Computed values

Task: estimate the r²SCAN-D4//ωB97X-D3(BJ) result for an intermediate of the gas-phase oxidative addition CuI + H2 → CuH2I (singlet, with both the old and the new bonds) (remark: not checked against measurements).
Answer: relative enthalpy ΔH at 298 K (isolated reactants taken as zero) -74.8 kJ mol⁻¹

Task: estimate the PBE0-D3(BJ)//ωB97X-D3(BJ) result for the pre-reactive complex for gas-phase ligand exchange between Ni(CH2CHCH2)2 and AlCl3 to form Ni(CH2CHCH2)Cl and Al(CH2CHCH2)Cl2 (multiplicity: singlet) (remark: not checked against measurements).
Answer: relative enthalpy ΔH at 298 K (isolated reactants taken as zero) -75.2 kJ mol⁻¹

Task: estimate the PBE0-D3(BJ)//ωB97X-D3(BJ) result for the product complex of the gas-phase protolysis MoCp(CO)2(NO) + HCl → MoCl(CO)2(NO) + CpH (multiplicity: singlet) (remark: not checked against measurements).
Answer: relative enthalpy ΔH at 298 K (isolated reactants taken as zero) 14.2 kJ mol⁻¹

Task: estimate the PW6B95-D3(BJ)//ωB97X-D3(BJ) result for the AlCl3···CH3CH(CH3)OH reactant complex on the gas-phase protonolysis pathway to Al(CH3CH(CH3)O)Cl2 + HCl (multiplicity: singlet) (remark: not checked against measurements).
Answer: relative enthalpy ΔH at 298 K (isolated reactants taken as zero) -140.8 kJ mol⁻¹

Q: What does ωB97M-V//ωB97X-D3(BJ) give for a reaction intermediate of TaCl5 + BH3 → TaHCl4 + BH2Cl (ligand exchange, gas phase) (spin singlet, original and newly formed bonds coexisting) (remark: not checked against measurements)?
A: The relative enthalpy ΔH at 298 K (isolated reactants taken as zero) is -72.0 kJ mol⁻¹.

Task: estimate the ωB97M-V//ωB97X-D3(BJ) result for the pre-reaction complex of the gas-phase protolysis CuCl + HCOOH → Cu(HCOO) + HCl (multiplicity: singlet) (remark: not checked against measurements).
Answer: relative enthalpy ΔH at 298 K (isolated reactants taken as zero) -116.4 kJ mol⁻¹

Task: estimate the r²SCAN-D4//ωB97X-D3(BJ) result for the reactant complex (RC) of the oxidative addition RhCl(PF3)(g) + HCl(g) → RhHCl2(PF3)(g) (S = 1) (remark: not checked against measurements).
Answer: relative enthalpy ΔH at 298 K (isolated reactants taken as zero) -49.5 kJ mol⁻¹

Q: What does ωB97M-V//ωB97X-D3(BJ) give for the reactant complex of the gas-phase abstraction Ni(acac)2 + CH3 → Ni(CH3C(O)CHC(CH2)O)(acac) + CH4 (quartet; acac: acetylacetonate) (remark: not checked against measurements; a ground state's spin is unsure)?
A: The relative enthalpy ΔH at 298 K (isolated reactants taken as zero) is -7.9 kJ mol⁻¹.

Q: What does r²SCAN-D4//ωB97X-D3(BJ) give for the reactant complex of the gas-phase ligand exchange Ru(Me-amd)2(CO)2 + Al(CH3)3 → Ru(Me-amd)(CH3)(CO)2 + Al(Me-amd)(CH3)2 (singlet; Me-amd: N,N'-dimethylacetamidinate) (remark: not checked against measurements)?
A: The relative enthalpy ΔH at 298 K (isolated reactants taken as zero) is -95.1 kJ mol⁻¹.

Q: What does PW6B95-D3(BJ)//ωB97X-D3(BJ) give for the reactant complex of the gas-phase ligand exchange ScCl3 + SiH(CH3)3 → ScHCl2 + SiCl(CH3)3 (singlet) (remark: not checked against measurements)?
A: The relative enthalpy ΔH at 298 K (isolated reactants taken as zero) is -75.5 kJ mol⁻¹.

Q: What does PBE0-D3(BJ)//ωB97X-D3(BJ) give for the reactant-side complex along the gas-phase abstraction path from CoCl2 + CH3 to CoCl + CH3Cl (S = 1) (remark: not checked against measurements; spin-contaminated)?
A: The relative enthalpy ΔH at 298 K (isolated reactants taken as zero) is -102.9 kJ mol⁻¹.

Q: What does PW6B95-D3(BJ)//ωB97X-D3(BJ) give for a reaction intermediate of Ga(C2H5)3 + BH3 → GaH(C2H5)2 + BH2CH2CH3 (ligand exchange, gas phase) (spin singlet, original and newly formed bonds coexisting) (remark: not checked against measurements)?
A: The relative enthalpy ΔH at 298 K (isolated reactants taken as zero) is -127.8 kJ mol⁻¹.